When ScRh3Co3P4 [Pm] (-2.4% uniaxial strain along [010]) is calculated with DFT-LDA, the electronic DOS in a window of about ±0.4 eV centered on the Fermi energy is 0.592 states/eV per atom.

When Co3S4 [Fd-3m] (+2% biaxial strain in the (001) plane, other dimensions held) is calculated with DFT (PBEsol), the electronic DOS in a window of about ±0.4 eV centered on the Fermi energy is 0.665 states/eV per atom, the energy difference ΔE with respect to the unstrained lattice is 11.80 meV/atom and the average in-plane stress (tensile positive) is 6.234 GPa.

When cubic spinel lithium manganese(III,IV) oxide is calculated with RPBE, the electronic DOS in a window of about ±0.4 eV centered on the Fermi energy is 0.328 states/eV per atom, the DOS spin polarization near EF is -93.35 % and the maximum local spin moment is 2.339 Bohr magnetons.

We ran DFT (PBEsol) on Ti3C2Ge MAX phase (biaxial ε∥ = +1.6%, (0001) plane) (remark: doubtful: the average over energy may be far from the value at the Fermi level itself, and can even change the other way) and found that its electronic DOS in a window of about ±0.4 eV centered on the Fermi energy is 0.312 states/eV per atom.

When C5Si7 [No. 156] (under 3 GPa pressure) is calculated with DFT (PBEsol), the electronic DOS in a window of about ±0.4 eV centered on the Fermi energy is 0.183 states/eV per atom.

When Ta2NbPS10 [No. 25] (under 1 GPa pressure) is calculated with r2SCAN meta-GGA (remark: doubtful: the cell's symmetry or starting geometry may have kept it from a lower structure), the electronic DOS in a window of about ±0.4 eV centered on the Fermi energy is 0.417 states/eV per atom.

We ran DFT (PBE) on MoCr3O8 [No. 65] and found that its electronic DOS in a window of about ±0.4 eV centered on the Fermi energy is 0.345 states/eV per atom, its DOS spin polarization near EF is 82.83 % and its maximum local spin moment is 2.092 Bohr magnetons.

We ran DFT (PBEsol) on HfNb3Si4 [Pmmn] and found that its electronic DOS in a window of about ±0.4 eV centered on the Fermi energy is 0.485 states/eV per atom.

We ran DFT (PBEsol) on NbSSe [No. 187] (+1.5% [0001] uniaxial strain) (remark: doubtful) and found that its electronic DOS in a window of about ±0.4 eV centered on the Fermi energy is 0.694 states/eV per atom.

When TiNb3Ru8Al4 [No. 166] (biaxial ε∥ = -1.2%, (0001) plane) is calculated with DFT (PBEsol), the electronic DOS in a window of about ±0.4 eV centered on the Fermi energy is 0.276 states/eV per atom, the energy difference ΔE with respect to the unstrained lattice is 5.809 meV/atom and the average in-plane stress (tensile positive) is -5.235 GPa.

When Co3Pd [Imm2] (no spin) is calculated with LDA (VWN), the electronic DOS in a window of about ±0.4 eV centered on the Fermi energy is 2.536 states/eV per atom.

We ran PBE+D3(BJ) on ReMo3S4Se4 [Pm] and found that its electronic DOS in a window of about ±0.4 eV centered on the Fermi energy is 0.272 states/eV per atom.

We ran PW91 on Mn3FeNi12 [No. 123] and found that its electronic DOS in a window of about ±0.4 eV centered on the Fermi energy is 0.876 states/eV per atom, its DOS spin polarization near EF is 0.17 % and its maximum local spin moment is 3.012 Bohr magnetons.

When Pd2Ni6Ge7Si [No. 6] (biaxial ε∥ = -1%, (001) plane) is calculated with AM05, the electronic DOS in a window of about ±0.4 eV centered on the Fermi energy is 0.321 states/eV per atom.

We ran DFT (PBE) on Ga2NSb [No. 156] (fixed Ga2NAs cell) and found that its electronic DOS in a window of about ±0.4 eV centered on the Fermi energy is 0.255 states/eV per atom.

When Hf3Zr5N8 [P-6m2] (-1.5% uniaxial strain along [0001]) is calculated with r2SCAN meta-GGA, the electronic DOS in a window of about ±0.4 eV centered on the Fermi energy is 0.225 states/eV per atom, the energy difference ΔE with respect to the unstrained lattice is 4.727 meV/atom and the tension-positive uniaxial stress is -8.160 GPa.

We ran DFT (PBE) on Fe2PtNi9 [P4/mmm] (+2% biaxial strain in the (001) plane) and found that its electronic DOS in a window of about ±0.4 eV centered on the Fermi energy is 1.060 states/eV per atom, its DOS spin polarization near EF is -52.59 % and its maximum local spin moment is 2.837 Bohr magnetons.

We ran DFT (PBE) on orthorhombic monostrontium ruthenate (under +1.5% shear between [010] and [001]) and found that its electronic DOS in a window of about ±0.4 eV centered on the Fermi energy is 0.466 states/eV per atom, its DOS spin polarization near EF is -32.70 % and its maximum local spin moment is 1.365 Bohr magnetons. When unstrained SrRuO3 (perovskite, Pnma) is measured, the ordered moment is 1.4 μB (for Ru, neutron diffraction).

When ordered W0.375Mo0.625N [No. 164] (biaxial ε∥ = -3%, (0001) plane) is calculated with r2SCAN meta-GGA, the electronic DOS in a window of about ±0.4 eV centered on the Fermi energy is 0.346 states/eV per atom and the average in-plane stress (tensile positive) is -26.72 GPa.

We ran DFT (PBEsol) on W3Hf5Si6Ge2 [Pmm2] (+2.4% uniaxial strain along [010], other dimensions held) and found that its electronic DOS in a window of about ±0.4 eV centered on the Fermi energy is 0.443 states/eV per atom, its energy difference ΔE with respect to the unstrained lattice is 7.805 meV/atom and its tension-positive uniaxial stress is 6.353 GPa.

When Pt5AgCu3Al3 [No. 10] (biaxial ε∥ = -1%, (100) plane) is calculated with DFT (PBEsol), the electronic DOS in a window of about ±0.4 eV centered on the Fermi energy is 0.217 states/eV per atom, the energy difference ΔE with respect to the unstrained lattice is 2.886 meV/atom and the average in-plane stress (tensile positive) is -3.370 GPa.

We ran DFT (PBEsol) on CoWP [No. 62] (+3% [010] uniaxial strain) and found that its electronic DOS in a window of about ±0.4 eV centered on the Fermi energy is 0.601 states/eV per atom, its energy difference ΔE with respect to the unstrained lattice is 8.719 meV/atom and its tension-positive uniaxial stress is 8.062 GPa.

We ran r2SCAN meta-GGA on Hf3TiNb2N6 [C2/m] and found that its electronic DOS in a window of about ±0.4 eV centered on the Fermi energy is 0.342 states/eV per atom.

We ran BLYP on Mo3P (trimolybdenum phosphide) [No. 121] (+1.6% [100] uniaxial strain) and found that its electronic DOS in a window of about ±0.4 eV centered on the Fermi energy is 0.712 states/eV per atom.